Calculations on LaCdCr3O7 (No. 35) with DFT-r2SCAN yield a net moment of 0.8 μB/atom.

With DFT-PBEsol, we obtain for Cu2AsCl (No. 156) (-1% biaxial strain in the (0001) plane) a strain normal to the (0001) plane of 0.775 %.

Calculations on GaAl3N4 (Cm) (-1% biaxial strain in the (001) plane) with DFT-PBEsol yield a longest distance from Al to its first shell of neighbours of 1.902 Å and a strain normal to the (001) plane of 0.710 %.

Calculations on WZrS4 (No. 164) with GFN1-xTB (tight binding) (remark: doubtful: it relaxed to a cell whose proportions differ from the given one's by over 8%; without LO-TO splitting) yield a top optical phonon of 396 cm-1.

Calculations on HfZrSnO6 (P3m1) (at 15 GPa) with DFT-PBE yield a mean electron mass of 0.82 m_e.

Calculations on a nanosheet of HfSiTe (+2% biaxial strain in its plane) with DFT-PBEsol (remark: without LO-TO splitting) yield a top optical phonon of 321 cm-1.

With DFT-PBE, we obtain for Sr2CaTi2O7 (No. 107) a volume of 13 Å³/atom.

Calculations on CoZnCr4O8 (F-43m) with rigid-ion Morse (force field) yield a shear modulus (Hill average) of 76.66 GPa, a Young's modulus (Hill average) of 202.5 GPa, an elastic constant C11 of 262.0 GPa, an elastic constant C12 of 151.3 GPa, an elastic constant C44 of 95.35 GPa and a Poisson's ratio (Hill average) of 0.321.

With HSE06@PBE, we obtain for LaLuO3 (No. 156) (remark: doubtful: the k-points may have missed a band edge, or a crossing of bands) a calculated smallest direct gap of 6.416 eV. In experiments on LaLuO3 (perovskite, Pnma), the optical gap is 5.6 eV.

Calculations on Pb2TeS (R-3m) with MACE-MPA-0 (machine-learned potential) yield a volume of 31 Å³/atom.

Calculations on InScN2 (C2/m) with DFT-PBE yield a volume of 12 Å³/atom.

Calculations on MoAg (No. 51) with DFT-PBEsol yield a volume of 16 Å³/atom.